DFT results

amorphous InGaZnO4 of low density (5.24 g/cm³), Ga atom (neighbours O at 1.92, 1.93, 2.03 and 2.15 Å; H at 1.59 Å; nearest metal Zn at 2.95 Å; 1.59 Å from the defect) at an O vacancy holding two H (charge 0; as two H on metals; the missing O was bonded to 2 Ga and 1 Zn; nearest metals Ga at 1.9 Å, Zn at 2.1 Å, Ga at 2.2 Å, In at 3.4 Å and Ga at 3.7 Å) by LAK ΔSCF on r²SCAN geometries (remark: not checked against measurements; a learned potential made the glass) → Ga 2p BE shift vs. mean Ga BE of the defect-free film 0.35 eV